r2SCAN meta-GGA run on Sr₂Ag₂In₃ (C2/m) finished: mean Bader charge on strontium atoms = 1.33 e, mean Bader charge on silver atoms = -0.78 e, mean Bader charge on indium atoms = -0.37 e
r2SCAN meta-GGA run on Sc4PTeSe2 (P2/m) finished: mean Bader charge on scandium atoms = 1.60 e, mean Bader charge on phosphorus atoms = -2.04 e, mean Bader charge on tellurium atoms = -1.36 e, mean Bader charge on selenium atoms = -1.51 e